The removal of one surface atom as SiBr(g) on H-terminated Si(111) (one H per top Si atom) with 5.2 H per nm² replaced by Br (in-plane supercell area: 1.15 nm2) was studied in rev-vdW-DF2//r2SCAN+rVV10 (remark: not checked against measurements; an upper bound), where its removal energy at the easiest site found, with any ligands taken from the surface equals 5.71 eV.